## CmO<sub>2</sub> [Fm-3m]
HSE06 results
remark: doubtful
near-Fermi-level density of states (DOS, window half-width ≈ 0.2 eV): 0.209 states/eV per atom
spin polarization near the Fermi level: 100 %

## Hf<sub>2</sub>AlN [R-3m]
HISS results
near-Fermi-level density of states (DOS, window half-width ≈ 0.2 eV): 0.281 states/eV per atom
average v<sub>F</sub>: 6.452 10⁵ m/s

## Pd<sub>2</sub>InAl, (110)-oriented slab, ≈9-Å-thick layer
r2SCAN results
near-Fermi-level density of states (DOS, window half-width ≈ 0.2 eV): 0.356 states/eV per atom

## Nb2CuCS2 [P3m1], (11-20) surface, 5.0 Å film
HSEsol results
near-Fermi-level density of states (DOS, window half-width ≈ 0.2 eV): 0.217 states/eV per atom

## AlSnS<sub>2</sub> (11-20) [R-3m], t<sub>film</sub> = 6.9 Å
PBEsol results
near-Fermi-level density of states (DOS, window half-width ≈ 0.2 eV): 0.200 states/eV per atom

## MoRuNi [P21/m], (010) surface, 6.3 Å film
r2SCAN+rVV10 results
near-Fermi-level density of states (DOS, window half-width ≈ 0.2 eV): 1.232 states/eV per atom

## Ti<sub>2</sub>Ta (10-11) [P6/mmm], t<sub>film</sub> = 11.3 Å
r2SCAN results
remark: doubtful: the cells may differ in a second way, such as a distortion that only some of them made, so their differences needn't come from the stated change
near-Fermi-level density of states (DOS, window half-width ≈ 0.2 eV): 1.777 states/eV per atom

## Zr3Ta2C5, (100) film, about 14 Å thick ({211} on the underlying cubic axes), with Mo for the outermost Ta
LDA results
near-Fermi-level density of states (DOS, window half-width ≈ 0.2 eV): 0.352 states/eV per atom

## W<sub>4</sub>Rh<sub>5</sub>Zn (110) [P4/mmm], t<sub>film</sub> = 3.9 Å
HISS results
near-Fermi-level density of states (DOS, window half-width ≈ 0.2 eV): 0.662 states/eV per atom

## Fe5PtPdNi3 [Amm2], (010) surface, 3.6 Å film
PBEsol results
near-Fermi-level density of states (DOS, window half-width ≈ 0.2 eV): 0.954 states/eV per atom
largest atomic spin magnetic moment: 3.014 μ_B

## BaMg<sub>2</sub>Si<sub>2</sub> (100) [I4/mmm], t<sub>film</sub> = 6.9 Å
HSE06 results
near-Fermi-level density of states (DOS, window half-width ≈ 0.2 eV): 0.390 states/eV per atom

## In<sub>6</sub>Ga<sub>2</sub>Bi (010) [C2/m], t<sub>film</sub> = 7.0 Å
LDA results
near-Fermi-level density of states (DOS, window half-width ≈ 0.2 eV): 0.457 states/eV per atom

## ScCoGe, (10-10)-oriented slab, approximately 11 Å thick, indexed in the ordered unit cell, with Y on the outermost Sc sites
PBEsol results
near-Fermi-level density of states (DOS, window half-width ≈ 0.2 eV): 0.844 states/eV per atom

## Zr<sub>2</sub>InAl (100) [I-4m2], t<sub>film</sub> = 6.2 Å
LDA results
near-Fermi-level density of states (DOS, window half-width ≈ 0.2 eV): 0.997 states/eV per atom

## Zr<sub>4</sub>CSb<sub>2</sub>As [P-3m1]
HSE06 results
near-Fermi-level density of states (DOS, window half-width ≈ 0.2 eV): 0.398 states/eV per atom

## Zr<sub>2</sub>MoGe<sub>2</sub> [P4/mbm]
r2SCAN results
near-Fermi-level density of states (DOS, window half-width ≈ 0.2 eV): 0.307 states/eV per atom

## IrRhAl<sub>4</sub> (010) [C2/m], t<sub>film</sub> = 5.4 Å
r2SCAN results
remark: doubtful
near-Fermi-level density of states (DOS, window half-width ≈ 0.2 eV): 0.577 states/eV per atom

## IrRhNi<sub>2</sub>Al<sub>4</sub>, (11-20)-oriented slab, t<sub>film</sub> ≈ 8 Å, surface ∥ parent {110}_cubic, outermost Al → Co
PBEsol results
near-Fermi-level density of states (DOS, window half-width ≈ 0.2 eV): 1.212 states/eV per atom
spin polarization near the Fermi level: -64.54 %
largest atomic spin magnetic moment: 1.796 μ_B

## Zr<sub>5</sub>Fe<sub>4</sub>Co (101) [P4/mmm], t<sub>film</sub> = 9.2 Å
HSE06 results
near-Fermi-level density of states (DOS, window half-width ≈ 0.2 eV): 0.438 states/eV per atom
spin polarization near the Fermi level: 21.81 %
largest atomic spin magnetic moment: 3.097 μ_B

## ZrCo<sub>4</sub>Ge<sub>6</sub> (001) [I-42m], t<sub>film</sub> = 12.8 Å
N12 results
near-Fermi-level density of states (DOS, window half-width ≈ 0.2 eV): 0.483 states/eV per atom

## Au<sub>3</sub>Ag<sub>2</sub>Sn<sub>2</sub> (001) [C2/m], t<sub>film</sub> = 12.7 Å
PBEsol results
near-Fermi-level density of states (DOS, window half-width ≈ 0.2 eV): 0.291 states/eV per atom

## Ti2W3 [R-3m], (0001) surface, 9.1 Å film
r2SCAN results
near-Fermi-level density of states (DOS, window half-width ≈ 0.2 eV): 1.256 states/eV per atom

## Zr2Co2Au [P4/mbm], (100) surface, 10.4 Å film
r2SCAN results
near-Fermi-level density of states (DOS, window half-width ≈ 0.2 eV): 1.039 states/eV per atom

## B2 ScAg (110) [Pm-3m], t<sub>film</sub> = 14.4 Å
r2SCAN+rVV10 results
near-Fermi-level density of states (DOS, window half-width ≈ 0.2 eV): 0.905 states/eV per atom

## PdAu2Sn4 [C2/m]
vdW-DF3-opt1 results
near-Fermi-level density of states (DOS, window half-width ≈ 0.2 eV): 0.347 states/eV per atom

## ScSnTe [P4/nmm]
MGGAC results
near-Fermi-level density of states (DOS, window half-width ≈ 0.2 eV): 0.406 states/eV per atom

## FePt<sub>2</sub> (001) [I4/mmm], t<sub>film</sub> = 11.3 Å
MS1 results
near-Fermi-level density of states (DOS, window half-width ≈ 0.2 eV): 0.648 states/eV per atom
spin polarization near the Fermi level: -24.75 %
largest atomic spin magnetic moment: 3.235 μ_B

## TiGa2 [I41/amd], (001) surface, 12.1 Å film
vdW-DF-cx results
near-Fermi-level density of states (DOS, window half-width ≈ 0.2 eV): 0.420 states/eV per atom

## Y<sub>2</sub>RhSn (100) [P2<sub>1</sub>/m], t<sub>film</sub> = 11.6 Å
r2SCAN+SOC results
near-Fermi-level density of states (DOS, window half-width ≈ 0.2 eV): 0.680 states/eV per atom

## MnFe<sub>2</sub>Al<sub>3</sub>, (101)-oriented slab, ~8 Å thick ({310} of the parent cubic lattice)
r2SCAN results
remark: doubtful
near-Fermi-level density of states (DOS, window half-width ≈ 0.2 eV): 0.497 states/eV per atom
spin polarization near the Fermi level: -8.41 %
largest atomic spin magnetic moment: 3.483 μ_B

## Co<sub>3</sub>Pt<sub>5</sub> (110) [P4/mmm], t<sub>film</sub> = 3.8 Å
PBEsol results
near-Fermi-level density of states (DOS, window half-width ≈ 0.2 eV): 1.440 states/eV per atom
spin polarization near the Fermi level: -54.93 %
largest atomic spin magnetic moment: 2.101 μ_B

## PtAg<sub>5</sub> (10-10) [P-62m], t<sub>film</sub> = 8.5 Å
r2SCAN results
near-Fermi-level density of states (DOS, window half-width ≈ 0.2 eV): 0.288 states/eV per atom